First-principles data

We ran DFT-PBE on neutral Cu in an interstitial position in monoclinic ordered Sn0.5Ge2Si0.5N4 in Pm, monoclinic (28 atoms per supercell, pure elements as reference) (remark: doubtful: it includes the strain energy of another functional's geometry) and found that its formation energy E_f is 2.41 eV. When the neutral As vacancy in CuPt-ordered GaP0.5As0.5 in R3m, rhombohedral (28 atoms per supercell, pure elements as reference) is calculated with PBEsol+D3 (remark: doubtful: it includes the strain energy of another functional's geometry), the formation energy E_f is 2.59 eV. We ran DFT-r2SCAN on the neutral C vacancy (next to 3 Hf and 3 Zr) in rhombohedral Hf2Zr2C3N in R3m, rhombohedral (32 atoms per supercell, pure elements as reference) and found that its formation energy E_f is 2.06 eV. When the neutral Sb vacancy in rhombohedral Ba2LaSbO6 in R-3, rhombohedral (40 atoms per supercell, pure elements as reference) is calculated with DFT-PBEsol, the formation energy E_f is 12.70 eV. When the neutral Sb vacancy (next to 3 Al and 1 Ga) in rhombohedral ordered Ga0.5Al0.5Sb in R3m, rhombohedral (28 atoms per supercell, pure elements as reference) is calculated with DFT-PBEsol (remark: doubtful), the formation energy E_f is 3.24 eV. When a neutral Bi vacancy in KBi2 in Fd-3m (24-atom cell, Bi-rich) is calculated with PET-OMat-S (machine-learned potential), the formation energy E_f is 0.49 eV. When a neutral W interstitial in W4S5Se3 in P3m1 (36-atom cell, from the pure elements) is calculated with DFT-PBE (remark: doubtful: it includes the strain energy of another functional's geometry), the formation energy E_f is 3.89 eV. We ran PET-OMat-S (machine-learned potential) on a neutral In antisite on the Zn site in rhombohedral indium scandium zinc oxide (InScZnO4) in R3m, rhombohedral (49 atoms per supercell, pure elements as reference) and found that its formation energy E_f is 0.02 eV.